Simulation summary

Task: estimate the r²SCAN result for PdAu8Zn2 in No. 12.
Answer: theoretical band gap including spin-orbit coupling 0.00 eV

Task: estimate the HSE06 result for NaAuP in No. 12.
Answer: theoretical band gap including spin-orbit coupling 0.00 eV

Q: What does r²SCAN give for UBN in No. 63?
A: The theoretical band gap including spin-orbit coupling is 0.00 eV.

Q: What does r²SCAN give for Y7Hf in No. 225?
A: The theoretical band gap including spin-orbit coupling is 0.00 eV.

Q: What does HSE06 give for Ca3Ni6Sb4As2 in No. 71?
A: The theoretical band gap including spin-orbit coupling is 0.00 eV.

Task: estimate the HSE06 result for Zn2SnSb3 in No. 9.
Answer: theoretical band gap including spin-orbit coupling 0.00 eV

Q: What does r2SCAN+rVV10 give for Cu2MgTe3 in No. 11?
A: The theoretical band gap including spin-orbit coupling is 0.00 eV.

Task: estimate the r²SCAN result for Mg3PtAl3Ge2 in P-62m.
Answer: theoretical band gap including spin-orbit coupling 0.00 eV